Computed values

formula, symmetry, case, observed, functional, remark, result
PtPd2Te4Se2, "Cm, monoclinic", "sulfur on the selenium site (next to 3 Pd), substituted fraction x = 1/6", -, HSE, doubtful: it includes the strain energy of another functional's geometry, substitution energy 0.29 eV
Ca2Pd3, "P4/mbm, tetragonal", -, -, MACE-MPA-0 (machine-learned potential), -, lowest zone-centre optic mode frequency (negative when imaginary) 44.03 1/cm
ScGe2, Cmcm, "(001) surface, 5.7 Å film", -, r2SCAN+SOC, -, work function 3.93 eV
calcium oxide, "P6_3/mmc, hexagonal", "(11-20) surface, 9.9-Å-thick slab", CaO (Fm-3m): mean surface energy = 1.31 J/m² (heat of solution), LDA, doubtful: it includes the strain energy of another functional's geometry, specific surface energy 0.95 J/m²
SrZn2F6, P-31m, "(11-20) surface, 10.6 Å film", -, HSE, -, calculated direct band gap 6.704 eV
KAuCl2, C2/m, "(010) surface, 14.8 Å film", -, HSE, -, ionization potential (IP) 6.91 eV
ordered Cs2MgPbAs0.5P1.5, "Fmm2, orthorhombic", -, -, WC, doubtful: it includes the strain energy of another functional's geometry, mixing energy relative to Cs2MgPbP2 and Cs2MgPbAs2 in the P-4m2 structure 1.683 meV per atom
Ta3W3Mo, R3m, "(11-20) surface, 9.0 Å film", -, r²SCAN, -, DOS within ~0.2 eV of EF 0.769 states/eV per atom
PtSeTe, "P-3m1, trigonal", "bismuth on the tellurium site, x_Bi = 12.5%", -, r2SCAN+D3(BJ), -, cell parameter a 3.910 Å; unit-cell parameter c 10.36 Å; avg. dopant–NN distance (3 neighbors) 2.731 Å; volume change per atom 0.258 %
ordered NbAs0.25P0.75, "Cm, monoclinic", "antimony on the arsenic site (site 1 of 2), substituted fraction x = 1/4", -, r²SCAN, -, substitution energy 1.77 eV
AgPS, "Pnma, orthorhombic", "(100) surface, 5.9-Å-thick slab", -, HSE, -, ⟨dNN⟩ 2.184 Å; separation of the film's two opposite outermost atomic planes 3.942 Å; shortest interatomic distance 2.063 Å
Ti2Se3, "R-3c, rhombohedral", "(10-11) surface, 5.2-Å-thick slab", -, GGA-PBEsol, -, ionization potential (IP) 4.80 eV
FePdPt3, "Cm, monoclinic", -, -, GGA-PBEsol, -, calculated Eg 0.00 eV
La3Zn2, "I4/mmm, tetragonal", "(110) surface, 7.9-Å-thick slab", -, LDA, -, calculated Eg 0.00 eV
ZrMoZn4, "F-43m, cubic", "neutral zinc on the zirconium site, 24-site supercell", -, HSE, -, DOS within ~0.4 eV of EF 0.493 states/eV per atom
Hf2Pt3S7Se3, -, "neutral selenium vacancy defect (site 1 of 3) in a sheet, pure-element reservoirs, 30-atom supercell", -, r²SCAN, doubtful: it includes the strain energy of another functional's geometry, formation energy E_f 2.90 eV
AgNCO, Cmcm, "Ti substituting for Ag, 8.33% Ti", -, r2SCAN+D3(BJ), "doubtful: the moment doesn't fit the electron count, so bands are partly filled on this k-mesh", total spin moment ms of the cell 1.589 μ_B; largest on-site spin moment 1.190 μ_B
GeTi3O8, "P2/m, monoclinic", "hydrogen on the oxygen site (site 1 of 4), x_H = 6.25%", -, r²SCAN, doubtful, total spin moment ms of the cell 0.499 μ_B; largest on-site spin moment 0.296 μ_B
Ba2Sr3SnS6, "C2, monoclinic", -, -, r²SCAN, -, ΔHf -2.09 eV/atom
MgCuAs, "P6_3mc, hexagonal", "(10-10) surface, 17.7-Å-thick slab", -, r²SCAN, doubtful, work function 4.53 eV
Al4NP3, R3m, "As substituting for P (site 3 of 3), 1 in 12", -, GGA-PBEsol, -, calculated max. energy gap near EF 0.240 eV; calculated occupied-unoccupied gap 0.240 eV
Co2Cu5, C2/m, -, -, r2SCAN+rVV10, -, DOS within ~0.2 eV of EF 0.501 states/eV per atom; spin polarization ratio near the Fermi energy -42.44 %; largest on-site spin moment 1.881 μ_B
ordered In0.75Al0.25Sb0.75As0.25, "Pm, monoclinic", -, -, PET-OMAD-S (machine-learned potential), -, atomic volume 31.5 Å3/atom
Ta4SiSe8, "F-43m, cubic", "(001) surface, 5.2-Å-thick slab", -, MVS, -, DOS within ~0.2 eV of EF 0.504 states/eV per atom
SrAg2GaSi, "I4mm, tetragonal", "(100) surface, 4.4-Å-thick slab", -, GGA-PBEsol, -, work function 3.57 eV
TaTi2O6, "P4_2/mnm, tetragonal", "(001) surface, 13.4-Å-thick slab", -, HSEsol, doubtful: this k-mesh is coarse for a metal, work function 3.22 eV
AuCu3-type USn3, -, "(111) surface, 5.2-Å-thick slab", -, LDA, not the ground state; doubtful, DOS within ~0.2 eV of EF 2.889 states/eV per atom; largest on-site spin moment 2.231 μ_B
Sn6PbGeSi4, "C222, orthorhombic", -, -, GGA-PBEsol, doubtful: it relaxed to a cell whose proportions differ from the given one's by over 8%, calculated Eg 0.00 eV
Mg2PtPd, "Cmmm, orthorhombic", "neutral magnesium vacancy defect, 32-site supercell", -, WC, -, DOS within ~0.4 eV of EF 0.238 states/eV per atom
YCuMo2O8, "P-1, triclinic", -, -, r²SCAN, doubtful: the cell's symmetry or starting geometry may have kept it from a lower structure, threshold energy for strong absorption (10 per micrometer) 1.669 eV; optical reflectivity at a wavelength of 589 nm 29.33 %; real refractive index (589 nm) 2.700; extinction coefficient κ (λ = 589 nm) 1.261
NbSe2Cl2, "P-1, triclinic", "2D sheet, layer count 1", -, rev-vdW-DF2, -, electron effective mass 1.38 m_0
ScCu4P2, R-3m, "(11-20) surface, 7.8 Å film", -, GGA-PBEsol, -, work function 4.32 eV